DFT results

crystal, symmetry, functional, magnetic moment [μ_B/atom]
ZnAl2Ge3Te3, "C2/m, No. 12", r²SCAN, 0.00
LiCoSi2O6, "C2/c, No. 15", r²SCAN, 0.00
BeAl2SiO6, "Pmna, No. 53", r²SCAN, 0.00
GaAlTe3, "Cc, No. 9", r²SCAN+rVV10, 0.00